Calculated properties

pristine Ag(111), ordered monolayer of the amine C10H6F17N (R-NH2 → RNH2*, R = 1H,1H,2H,2H-perfluorodecyl); rev-vdW-DF2 (remark: this kind of calculation missed its lab check); packing density with the lowest energy per molecule (out of 2.32, 2.78 and 3.47): 2.32 molecules/nm²